First-principles data

Task: estimate the scalar-relativistic PBE0 result for an isolated system of one neutral potassium atom and one neutral tellurium atom (lowest electronic state found, spin-unrestricted) (remark: unlike r2SCAN's).
Answer: N_α − N_β at R = 0.25 Å 3

Task: estimate the HSE06 on r²SCAN geometries result for an In atom (bonded to 5 O; to 6 O without the defect; 2.47 Å from the defect) at an O vacancy (charge +2; the missing O was bonded to 2 In and 1 Zn; nearest metals Zn at 2.0 Å, In at 2.4 Å, In at 2.5 Å, In at 3.4 Å and In at 3.5 Å) in amorphous In-Ga-Zn oxide (In:Ga:Zn = 5:1:3) (remark: such values missed their lab check, which had only other elements; a learned potential made the glass).
Answer: ¹¹⁵In nuclear quadrupole coupling constant (C_Q) 316 MHz

Q: What does PBEsol (partly with r²SCAN force constants) + T-matrix and Boltzmann transport give for Cu(C) in 4H-carborundum (4H polytype, quasi-cubic (k) C site, charge +3, Cu relaxed off the site, no free-carrier scattering, 1e20 defects/cm³, averaged over directions) (remark: the same calculation in r2SCAN missed its lab check on dopants that give free carriers; the defect's scattering is probably a little low; may not be converged in the phonon mesh; from a small supercell, whose images affect the defect strongly)?
A: The phonon thermal conductivity at 200 K is 200 W/mK, the phonon thermal conductivity at 400 K is 105 W/mK and the phonon thermal conductivity at 600 K is 77.1 W/mK.

Task: estimate the harmonic transition-state theory on RPBE//rev-vdW-DF2 result for decomposition of surface-bound SiH3OC(CH3)(CHC(CH3)(O)) to adsorbed acetylacetonate and adsorbed SiH3 on nickel (111) (acac: acetylacetonate) (remark: a lower, chelated state may have been missed; the path may rise further; it probably has a faster way to split; only an estimate, as no saddle converged; the reactant is unbound in this method, so this means little).
Answer: lg(k_fwd/s⁻¹) at 200 °C 5.9, lg(k_fwd/s⁻¹) at 300 °C 6.9 and lg(k_fwd/s⁻¹) at 400 °C 7.6

Task: estimate the rev-vdW-DF2//r²SCAN+rVV10 result for the reaction Ga(CH3)2* + F* + Al(CH3)3(g) → Ga(CH3)3* + AlF(CH3)2(g) at a top Ga atom (originally bonded to 3 N and 3 F) on GaN(0001), with three F for every four top Ga atoms (1.40 nm² cell) (remark: not checked against measurements; a state may be metastable; the polar slab has an unscreened field).
Answer: reaction energy for uptake of the ligand -0.44 eV

Q: What does optB88-vdW//rev-vdW-DF2 give for the reaction Hacac* → acac* + H* on Al-terminated RuAl(100) (Hacac: acetylacetone (enol), acac: acetylacetonate) (remark: the same calculation in rev-vdW-DF2 missed its lab check)?
A: The activation energy (E_a) relative to the adsorbed reactant state is 1.20 eV and the apparent activation barrier, referenced to the gas-phase reactant is -1.58 eV.

Task: estimate the rev-vdW-DF2 result for cyclo-CH2CH2CH2CHCHCH adsorbed on Co(0001) (remark: this method missed its lab check).
Answer: ΔE_form (ref. CH4(g) and H2(g)) 4.39 eV

Task: estimate the r²SCAN-D4//ωB97X-D3(BJ) result for dissociative electron ionisation of an isolated AlCl3(OH2) molecule into AlCl2(OH2)⁺, atomic chlorine and 2 outgoing electrons (remark: not checked against measurements).
Answer: 0 K thermochemical limit for the reaction 11.56 eV